DFT results

- GeSiN$_2$O [Cm, #8], neutral missing Ge atom (VGe), 30-atom cell: DFT (PBEsol) net spin moment of the cell 4 μB, largest spin moment on one atom 0.673 μB